With r2SCAN, we obtain for SnCdS2 (space group Pmmm) (on the lattice of SnPbS2) an average nearest-neighbor distance of 2.887 Å and a Cd-site bond length averaged over the 6 nearest neighbours of 2.890 Å.
Calculations on Cu4AgNi5Sb2 (space group Cm) with MACE-MPA-0 (machine-learned potential) yield a volume of 13.4 Å³ per atom.